Calculated properties

Q: What does HSE give for BaAg2Sn2 in #139 (geometry optimized at the r²SCAN level)?
A: The resistivity–mean free path product for transport along a, constant-λ approximation is 19.3 ×10⁻¹⁶ Ω m², the (ρ₀λ)_c, constant mean free path is 13.0 ×10⁻¹⁶ Ω m² and the resistivity times electron mean free path (same λ for all states, from the directional mean of the conductivity) is 16.6 ×10⁻¹⁶ Ω m².

Q: What does r2SCAN + SOC give for delafossite CoPtO2 (geometry optimized at the r²SCAN level)?
A: The resistivity–mean free path product for transport along a, constant-λ approximation is 15.0 ×10⁻¹⁶ Ω m², the (ρ₀λ)_c, constant mean free path is 37200 ×10⁻¹⁶ Ω m² and the resistivity times electron mean free path (same λ for all states, from the directional mean of the conductivity) is 22.5 ×10⁻¹⁶ Ω m².

Q: What does LAK give for NbIr in #51 (remark: not checked against measurements; the lattice has imaginary phonons at 295 K in one or more functionals)?
A: The resistivity–mean free path product for transport along a, constant-λ approximation is 11.0 ×10⁻¹⁶ Ω m², the b-axis ρ₀λ figure of merit in the constant-mean-free-path approximation is 6.62 ×10⁻¹⁶ Ω m², the (ρ₀λ)_c, constant mean free path is 8.89 ×10⁻¹⁶ Ω m² and the orientation-averaged ρ₀λ figure of merit in the constant-mean-free-path approximation is 8.46 ×10⁻¹⁶ Ω m².

Q: What does r²SCAN give for YNi2 in Fd-3m (r2SCAN structure)?
A: The product of bulk resistivity and electron mean free path, ρ₀λ, for constant mean free path is 22.5 ×10⁻¹⁶ Ω m².

Q: What does r2SCAN + SOC give for W2As3 in #12 (r2SCAN-relaxed structure, b < c < a)?
A: The resistivity times electron mean free path (same λ for all states, from the directional mean of the conductivity) is 32.7 ×10⁻¹⁶ Ω m².

Q: What does HSE give for NbNiP in #62 (r²SCAN meta-GGA geometry, axes labelled c, a, b from longest to shortest)?
A: The resistivity–mean free path product for transport along a, constant-λ approximation is 47.8 ×10⁻¹⁶ Ω m², the b-axis ρ₀λ figure of merit in the constant-mean-free-path approximation is 47.7 ×10⁻¹⁶ Ω m², the (ρ₀λ)_c, constant mean free path is 43.0 ×10⁻¹⁶ Ω m² and the resistivity times electron mean free path (same λ for all states, from the directional mean of the conductivity) is 46.0 ×10⁻¹⁶ Ω m².

Task: estimate the r²SCAN result for FeSi-type RhSi (remark: not checked against measurements).
Answer: product of bulk resistivity and electron mean free path, ρ₀λ, for constant mean free path 76.5 ×10⁻¹⁶ Ω m²

Q: What does r²SCAN give for LuPdSn in P-62m (r2SCAN structure)?
A: The resistivity–mean free path product for transport along a, constant-λ approximation is 43.3 ×10⁻¹⁶ Ω m², the (ρ₀λ)_c, constant mean free path is 11.0 ×10⁻¹⁶ Ω m² and the resistivity times electron mean free path (same λ for all states, from the directional mean of the conductivity) is 21.8 ×10⁻¹⁶ Ω m².

Task: estimate the GGA-PBEsol result for Os4Al13 in #12 (r2SCAN-relaxed structure, b < c < a).
Answer: resistivity times electron mean free path (same λ for all states, from the directional mean of the conductivity) 24.2 ×10⁻¹⁶ Ω m²

Task: estimate the HSE result for Y3Ge4 in #63 (r2SCAN-relaxed structure, a < b < c).
Answer: resistivity–mean free path product for transport along a, constant-λ approximation 24.4 ×10⁻¹⁶ Ω m², b-axis ρ₀λ figure of merit in the constant-mean-free-path approximation 39.4 ×10⁻¹⁶ Ω m², (ρ₀λ)_c, constant mean free path 27.3 ×10⁻¹⁶ Ω m² and resistivity times electron mean free path (same λ for all states, from the directional mean of the conductivity) 29.1 ×10⁻¹⁶ Ω m²

Task: estimate the r2SCAN + SOC result for Pd5TlAs in P4/mmm (r2SCAN structure).
Answer: resistivity–mean free path product for transport along a, constant-λ approximation 39.7 ×10⁻¹⁶ Ω m², (ρ₀λ)_c, constant mean free path 26.1 ×10⁻¹⁶ Ω m² and resistivity times electron mean free path (same λ for all states, from the directional mean of the conductivity) 33.8 ×10⁻¹⁶ Ω m²

Q: What does GGA-PBEsol give for Rh3P2 in #115 (geometry optimized at the r²SCAN level) (remark: the lattice has imaginary phonons at 295 K in one or more functionals)?
A: The resistivity–mean free path product for transport along a, constant-λ approximation is 16.3 ×10⁻¹⁶ Ω m², the (ρ₀λ)_c, constant mean free path is 13.2 ×10⁻¹⁶ Ω m² and the resistivity times electron mean free path (same λ for all states, from the directional mean of the conductivity) is 15.1 ×10⁻¹⁶ Ω m².

Q: What does GGA-PBEsol give for HfPdGa in #190 (geometry optimized at the r²SCAN level)?
A: The resistivity–mean free path product for transport along a, constant-λ approximation is 104 ×10⁻¹⁶ Ω m², the (ρ₀λ)_c, constant mean free path is 17.4 ×10⁻¹⁶ Ω m² and the resistivity times electron mean free path (same λ for all states, from the directional mean of the conductivity) is 39.1 ×10⁻¹⁶ Ω m².

Task: estimate the GGA-PBEsol result for AlB2 in #191 (remark: not checked against measurements).
Answer: resistivity–mean free path product for transport along a, constant-λ approximation 10.8 ×10⁻¹⁶ Ω m², (ρ₀λ)_c, constant mean free path 6.73 ×10⁻¹⁶ Ω m² and orientation-averaged ρ₀λ figure of merit in the constant-mean-free-path approximation 8.97 ×10⁻¹⁶ Ω m²

Task: estimate the r2SCAN + SOC result for Ca2AgSi3 in #69 (r2SCAN-relaxed structure, a < b < c).
Answer: resistivity–mean free path product for transport along a, constant-λ approximation 46.7 ×10⁻¹⁶ Ω m², b-axis ρ₀λ figure of merit in the constant-mean-free-path approximation 102 ×10⁻¹⁶ Ω m², (ρ₀λ)_c, constant mean free path 72.7 ×10⁻¹⁶ Ω m² and resistivity times electron mean free path (same λ for all states, from the directional mean of the conductivity) 66.8 ×10⁻¹⁶ Ω m²

Q: What does r²SCAN give for TiOsGe in Ima2 (r2SCAN structure, axes c < a < b)?
A: The resistivity–mean free path product for transport along a, constant-λ approximation is 29.3 ×10⁻¹⁶ Ω m², the b-axis ρ₀λ figure of merit in the constant-mean-free-path approximation is 77.7 ×10⁻¹⁶ Ω m², the (ρ₀λ)_c, constant mean free path is 68.0 ×10⁻¹⁶ Ω m² and the resistivity times electron mean free path (same λ for all states, from the directional mean of the conductivity) is 48.6 ×10⁻¹⁶ Ω m².

Q: What does GGA-PBEsol give for RhSn4 in #142 (geometry optimized at the r²SCAN level)?
A: The resistivity–mean free path product for transport along a, constant-λ approximation is 20.3 ×10⁻¹⁶ Ω m², the (ρ₀λ)_c, constant mean free path is 22.7 ×10⁻¹⁶ Ω m² and the resistivity times electron mean free path (same λ for all states, from the directional mean of the conductivity) is 21.0 ×10⁻¹⁶ Ω m².

Task: estimate the GGA-PBEsol result for Ba7Al4Ge9 in Fmm2 (r2SCAN structure, axes c < a < b).
Answer: resistivity–mean free path product for transport along a, constant-λ approximation 110 ×10⁻¹⁶ Ω m², b-axis ρ₀λ figure of merit in the constant-mean-free-path approximation 98.7 ×10⁻¹⁶ Ω m², (ρ₀λ)_c, constant mean free path 32.2 ×10⁻¹⁶ Ω m² and resistivity times electron mean free path (same λ for all states, from the directional mean of the conductivity) 59.6 ×10⁻¹⁶ Ω m²

Task: estimate the HSE result for Mg in Im-3m (remark: not checked against measurements; the lattice has imaginary phonons at 295 K in one or more functionals).
Answer: product of bulk resistivity and electron mean free path, ρ₀λ, for constant mean free path 8.66 ×10⁻¹⁶ Ω m²

Task: estimate the LAK result for BaCdGe in P63/mmc (r2SCAN structure) (remark: its Fermi surface is small, so slight doping could change this greatly).
Answer: resistivity–mean free path product for transport along a, constant-λ approximation 213 ×10⁻¹⁶ Ω m², (ρ₀λ)_c, constant mean free path 524 ×10⁻¹⁶ Ω m² and resistivity times electron mean free path (same λ for all states, from the directional mean of the conductivity) 265 ×10⁻¹⁶ Ω m²

Task: estimate the r²SCAN result for BaPd2Bi2 in #11 (r²SCAN meta-GGA geometry, axes labelled c, a, b from longest to shortest) (remark: without dispersion, so weakly bound layers or chains may lie too far apart).
Answer: resistivity times electron mean free path (same λ for all states, from the directional mean of the conductivity) 18.7 ×10⁻¹⁶ Ω m²

Task: estimate the r2SCAN + SOC result for LiIrAl2 in Fm-3m (r2SCAN structure).
Answer: product of bulk resistivity and electron mean free path, ρ₀λ, for constant mean free path 8.92 ×10⁻¹⁶ Ω m²

Q: What does LAK give for Hf2GaSb3 in P-4m2 (r2SCAN structure)?
A: The resistivity–mean free path product for transport along a, constant-λ approximation is 15.2 ×10⁻¹⁶ Ω m², the (ρ₀λ)_c, constant mean free path is 73.8 ×10⁻¹⁶ Ω m² and the resistivity times electron mean free path (same λ for all states, from the directional mean of the conductivity) is 20.7 ×10⁻¹⁶ Ω m².

Q: What does RPBE give for L12 Al3Zr in Pm-3m (remark: not checked against measurements)?
A: The product of bulk resistivity and electron mean free path, ρ₀λ, for constant mean free path is 9.71 ×10⁻¹⁶ Ω m².

Task: estimate the r2SCAN + SOC result for LaRu3B2 in #191 (geometry optimized at the r²SCAN level).
Answer: resistivity–mean free path product for transport along a, constant-λ approximation 12.2 ×10⁻¹⁶ Ω m², (ρ₀λ)_c, constant mean free path 9.16 ×10⁻¹⁶ Ω m² and resistivity times electron mean free path (same λ for all states, from the directional mean of the conductivity) 11.0 ×10⁻¹⁶ Ω m²

Task: estimate the r²SCAN result for marcasite-type NiSb2 (structure optimized with r2SCAN, axes chosen so that b > a > c).
Answer: resistivity–mean free path product for transport along a, constant-λ approximation 14.7 ×10⁻¹⁶ Ω m², b-axis ρ₀λ figure of merit in the constant-mean-free-path approximation 17.0 ×10⁻¹⁶ Ω m², (ρ₀λ)_c, constant mean free path 13.2 ×10⁻¹⁶ Ω m² and resistivity times electron mean free path (same λ for all states, from the directional mean of the conductivity) 14.8 ×10⁻¹⁶ Ω m²

Task: estimate the r2SCAN + SOC result for Lu5Tl3 in #193 (geometry optimized at the r²SCAN level).
Answer: resistivity–mean free path product for transport along a, constant-λ approximation 37.1 ×10⁻¹⁶ Ω m², (ρ₀λ)_c, constant mean free path 31.0 ×10⁻¹⁶ Ω m² and resistivity times electron mean free path (same λ for all states, from the directional mean of the conductivity) 34.8 ×10⁻¹⁶ Ω m²

Q: What does HSE give for Li2PdIn in F-43m (r2SCAN structure)?
A: The product of bulk resistivity and electron mean free path, ρ₀λ, for constant mean free path is 8.95 ×10⁻¹⁶ Ω m².

Q: What does HSE give for MgCo6Ge6 in #191 (geometry optimized at the r²SCAN level)?
A: The resistivity–mean free path product for transport along a, constant-λ approximation is 48.9 ×10⁻¹⁶ Ω m², the (ρ₀λ)_c, constant mean free path is 7.48 ×10⁻¹⁶ Ω m² and the resistivity times electron mean free path (same λ for all states, from the directional mean of the conductivity) is 17.2 ×10⁻¹⁶ Ω m².

Q: What does HSE give for koutekite (Cu5As2) (structure optimized with r2SCAN, axes chosen so that b > a > c)?
A: The resistivity–mean free path product for transport along a, constant-λ approximation is 14.2 ×10⁻¹⁶ Ω m², the b-axis ρ₀λ figure of merit in the constant-mean-free-path approximation is 16.2 ×10⁻¹⁶ Ω m², the (ρ₀λ)_c, constant mean free path is 14.6 ×10⁻¹⁶ Ω m² and the resistivity times electron mean free path (same λ for all states, from the directional mean of the conductivity) is 15.0 ×10⁻¹⁶ Ω m².

Q: What does r²SCAN give for Nb2PdS6 in #12 (r2SCAN-relaxed structure, b < c < a) (remark: without dispersion, so weakly bound layers or chains may lie too far apart; it has a gap, or nearly one, in some functional, so may be no metal)?
A: The resistivity times electron mean free path (same λ for all states, from the directional mean of the conductivity) is 79.3 ×10⁻¹⁶ Ω m².

Q: What does r2SCAN + SOC give for Ca5Pd2 in #15 (r2SCAN-relaxed structure, b < c < a)?
A: The resistivity times electron mean free path (same λ for all states, from the directional mean of the conductivity) is 26.9 ×10⁻¹⁶ Ω m².